DFT results

| Crystal | Case | Theory | Remark | Result |
|---|---|---|---|---|
| clean (001) surface of monoclinic HfO2 | ordered monolayer of the carboxylic acid C7HF5O2 (R-COOH → RCOO* + H*, R = pentafluorophenyl, H* on a surface anion), Γ = 3.79 molecules nm⁻², 2/cell | r2SCAN+rVV10 on rev-vdW-DF2 geometries | not checked against measurements; the surface may rebuild to a lower form; includes a rearrangement of the surface | reaction energy per molecule (from the uncoated surface and the gas, negative if favourable) -3.23 eV |
| bare (10-10) surface of AlN | ordered monolayer of the carboxylic acid C7HF5O2 (R-COOH → RCOO* + H*, R = pentafluorophenyl, H* on a surface anion), Γ = 3.24 molecules nm⁻², 2/cell | optB88-vdW on rev-vdW-DF2 geometries | not checked against measurements | reaction energy per molecule (from the uncoated surface and the gas, negative if favourable) -5.26 eV |
| unpassivated (10-10) face of wurtzite ZnO | ordered monolayer of the amine C4H11N (R-NH2 → RNH2*, R = butyl), Γ = 2.98 molecules nm⁻², 1/cell | optB88-vdW on rev-vdW-DF2 geometries | not checked against measurements | reaction energy per molecule (from the uncoated surface and the gas, negative if favourable) -2.02 eV |
| clean Al(111) single-crystal surface | ordered monolayer of the thiol C8H18S (R-SH → RS* + ½ H2, R = octyl), Γ = 4.84 molecules nm⁻², 1/cell | r2SCAN+rVV10 on rev-vdW-DF2 geometries | not checked against measurements; a thicker slab binds a little more weakly | reaction energy per molecule (from the uncoated surface and the gas, negative if favourable) -1.67 eV |
| bare monoclinic ZrO2(001) | ordered monolayer of the sulfonic acid C10H5F17O3S (R-SO3H → RSO3* + H*, R = 1H,1H,2H,2H-perfluorodecyl, H* on a surface anion), 3.73 molecules per nm², 1 per cell | rev-vdW-DF2 | not checked against measurements; the surface may rebuild to a lower form | reaction energy per molecule (from the uncoated surface and the gas, negative if favourable) -3.40 eV; reaction energy per area (from the uncoated surface and the gas, negative if favourable) -12.7 eV/nm² |
| clean Pt(111) single-crystal surface | ordered monolayer of the thiol C10H5F17S (R-SH → RS* + ½ H2, R = 1H,1H,2H,2H-perfluorodecyl), Γ = 3 molecules nm⁻², 1/cell | optB88-vdW on rev-vdW-DF2 geometries | not checked against measurements | reaction energy per molecule (from the uncoated surface and the gas, negative if favourable) -2.59 eV |
| bare Ag(111) | ordered monolayer of the carboxylic acid C13H10O2 (R-COOH → RCOO* + ½ H2, R = biphenyl-4-yl), 3.97 molecules per nm², 2 per cell | r2SCAN+rVV10 on rev-vdW-DF2 geometries | not checked against measurements | reaction energy per molecule (from the uncoated surface and the gas, negative if favourable) -1.13 eV; work function of the uncoated surface 4.53 eV |
| bare (110) surface of RuAl | ordered monolayer of the carboxylic acid C12H24O2 (R-COOH → RCOO* + ½ H2, R = undecyl), Γ = 3.19 molecules nm⁻², 2/cell | BEEF-vdW on rev-vdW-DF2 geometries | not checked against measurements; r2SCAN+rVV10's magnetism here may be an artefact | reaction energy per molecule (from the uncoated surface and the gas, negative if favourable) -1.69 eV; work function of the uncoated surface 4.91 eV |
| clean Co(0001) single-crystal surface | ordered monolayer of the thiol C12H10S (R-SH → RS* + ½ H2, R = biphenyl-4-yl), Γ = 3.81 molecules nm⁻², 2/cell | r2SCAN+rVV10 on rev-vdW-DF2 geometries | not checked against measurements | reaction energy per molecule (from the uncoated surface and the gas, negative if favourable) -2.38 eV; work function of the uncoated surface 5.12 eV |
| 4H-SiC(0001) surface with 1 ML OH (one per outermost Si atom) | ordered monolayer of the aminosilane C10H17NSi (O-H* + R-SiMe2(NMe2) → O-SiMe2R* + HNMe2, R = phenyl), Γ = 2.04 molecules nm⁻², 1/cell | BEEF-vdW on rev-vdW-DF2 geometries | not checked against measurements; on the hexagonally stacked one of this polytype's two terraces; the reference surface relaxed to a lower form | reaction energy per molecule (from the uncoated surface and the gas, negative if favourable) -0.25 eV |
| bare tetragonal SrTiO3(001), TiO2-ended | ordered monolayer of the carboxylic acid C5H10O2 (R-COOH → RCOO* + H*, R = butyl, H* on a surface anion), Γ = 3.3 molecules nm⁻², 1/cell | optB88-vdW on rev-vdW-DF2 geometries | not checked against measurements | reaction energy per molecule (from the uncoated surface and the gas, negative if favourable) -2.79 eV |
| bare W(110) | ordered monolayer of the thiol C11H25NS (R-SH → RS* + ½ H2, R = 11-aminoundecyl), 3.54 molecules per nm², 1 per cell | BEEF-vdW on rev-vdW-DF2 geometries | not checked against measurements | reaction energy per molecule (from the uncoated surface and the gas, negative if favourable) -2.95 eV; work function of the uncoated surface 5.05 eV |
| clean β-Ga2O3(010) slab | ordered monolayer of the phosphonic acid C6H7O3P (R-PO(OH)2 → RPO3H* + H*, R = phenyl, H* on a surface anion), Γ = 4.37 molecules nm⁻², 3/cell | BEEF-vdW on rev-vdW-DF2 geometries | not checked against measurements; the uncoated surface has a lower, rebuilt form; protons moved, so the layer isn't quite the equation's product | reaction energy per molecule (from the uncoated surface and the gas, negative if favourable) -2.77 eV |
| clean Nb(110) single-crystal surface | ordered monolayer of the amine C12H27N (R-NH2 → RNH2*, R = dodecyl), Γ = 3.72 molecules nm⁻², 2/cell | r2SCAN+rVV10 on rev-vdW-DF2 geometries | not checked against measurements | reaction energy per molecule (from the uncoated surface and the gas, negative if favourable) -1.99 eV; work function of the uncoated surface 4.66 eV |
| bare Ni(111) | ordered monolayer of the carboxylic acid C7H5F9O2 (R-COOH → RCOO* + ½ H2, R = 1H,1H,2H,2H-perfluorohexyl), 2.4 molecules per nm², 1 per cell | optB88-vdW on rev-vdW-DF2 geometries | not checked against measurements | reaction energy per molecule (from the uncoated surface and the gas, negative if favourable) -1.62 eV |
| bare rutile GeO2(110) | ordered monolayer of the amine C10H6F17N (R-NH2 → RNH2*, R = 1H,1H,2H,2H-perfluorodecyl), Γ = 3.74 molecules nm⁻², 2/cell | rev-vdW-DF2 | not checked against measurements; sensitive to the slab's thickness | reaction energy per molecule (from the uncoated surface and the gas, negative if favourable) -2.11 eV; reaction energy per area (from the uncoated surface and the gas, negative if favourable) -7.9 eV/nm² |
| bare rutile SnO2(110) | ordered monolayer of the thiol C10H5F17S (R-SH → RS* + H*, R = 1H,1H,2H,2H-perfluorodecyl, H* on a surface anion), Γ = 1.86 molecules nm⁻², 2/cell | BEEF-vdW on rev-vdW-DF2 geometries | not checked against measurements; sensitive to the slab's thickness | reaction energy per molecule (from the uncoated surface and the gas, negative if favourable) -2.40 eV |
| (0001)-oriented α-Al2O3 with a hydroxylated surface (15.3 bridging OH sites/nm²) | ordered monolayer of the aminosilane C10H16F9NSi (O-H* + R-SiMe2(NMe2) → O-SiMe2R* + HNMe2, R = 1H,1H,2H,2H-perfluorohexyl), Γ = 3.41 molecules nm⁻², 2/cell | rev-vdW-DF2 | not checked against measurements | reaction energy per molecule (from the uncoated surface and the gas, negative if favourable) 0.58 eV; reaction energy per area (from the uncoated surface and the gas, negative if favourable) 2.0 eV/nm² |
| bare (110) surface of NiAl | ordered monolayer of the alcohol C12H26O (R-OH → RO* + ½ H2, R = dodecyl), Γ = 4.33 molecules nm⁻², 1/cell | r2SCAN+rVV10 on rev-vdW-DF2 geometries | not checked against measurements | reaction energy per molecule (from the uncoated surface and the gas, negative if favourable) -1.88 eV; work function of the uncoated surface 4.86 eV |
| bare (100) surface of MgO | ordered monolayer of the phosphonic acid C6H7O3P (R-PO(OH)2 → RPO3H* + H*, R = phenyl, H* on a surface anion), Γ = 3.79 molecules nm⁻², 2/cell | r2SCAN+rVV10 on rev-vdW-DF2 geometries | not checked against measurements; protons moved, so the layer isn't quite the equation's product; the molecules pull a cation off the surface, and may etch it | reaction energy per molecule (from the uncoated surface and the gas, negative if favourable) -3.12 eV |
| clean Rh(111) single-crystal surface | ordered monolayer of the alcohol C4H10O (R-OH → RO* + ½ H2, R = butyl), Γ = 4.6 molecules nm⁻², 2/cell | r2SCAN+rVV10 on rev-vdW-DF2 geometries | not checked against measurements | reaction energy per molecule (from the uncoated surface and the gas, negative if favourable) -0.67 eV; work function of the uncoated surface 5.25 eV |
| clean Ir(111) single-crystal surface | ordered monolayer of the phosphonic acid C6H6F9O3P (R-PO(OH)2 → RPO3H* + ½ H2, R = 1H,1H,2H,2H-perfluorohexyl), Γ = 3.14 molecules nm⁻², 2/cell | optB88-vdW on rev-vdW-DF2 geometries | not checked against measurements; a thicker slab probably binds a little more strongly | reaction energy per molecule (from the uncoated surface and the gas, negative if favourable) -2.04 eV |
| bare CoSi2(111), ending in a Si-Co-Si trilayer | ordered monolayer of the thiol C4H10S (R-SH → RS* + ½ H2, R = butyl), Γ = 3.28 molecules nm⁻², 2/cell | r2SCAN+rVV10 on rev-vdW-DF2 geometries | not checked against measurements | reaction energy per molecule (from the uncoated surface and the gas, negative if favourable) -1.85 eV; work function of the uncoated surface 5.34 eV |
| clean Cu(100) single-crystal surface | ordered monolayer of the phosphonic acid C11H23O3P (R-PO(OH)2 → RPO3H* + ½ H2, R = undec-10-enyl), Γ = 4.51 molecules nm⁻², 2/cell | rev-vdW-DF2 | not checked against measurements | reaction energy per molecule (from the uncoated surface and the gas, negative if favourable) -2.53 eV; reaction energy per area (from the uncoated surface and the gas, negative if favourable) -11.4 eV/nm²; work function of the uncoated surface 4.81 eV |